Simulation summary

cubic AuSnSb [P-43m, no. 215] by r²SCAN+D3(BJ) (remark: doubtful: it includes the strain energy of another functional's geometry) → ΔEf 0.04 eV atom⁻¹
HgAlBr4 [P-1] by r²SCAN+rVV10 → ΔEf -1.22 eV atom⁻¹
tetragonal MnRh3Al2 [P4/mmm, no. 123] by MACE-MPA-0 (machine-learned potential) (remark: not the ground state) → ΔEf -0.83 eV atom⁻¹
In4P2BiSb [Pmm2] by DFT (r2SCAN) → ΔEf -0.19 eV atom⁻¹